a-InGaZnO4 (low density, 4.75 g/cc), Zn atom (bonded to 4 O; 2.88 Å from the defect) at interstitial H (charge -1; as H on metal; nearest metals Zn at 1.7 Å, In at 2.1 Å, Zn at 2.9 Å, In at 2.9 Å and Ga at 3.3 Å) by DFT-r2SCAN (remark: such values missed their lab check; a learned potential made the glass; usually not the lowest form at this charge) => quadrupole coupling C_Q of ⁶⁷Zn 30.2 MHz, field-gradient asymmetry η 0.30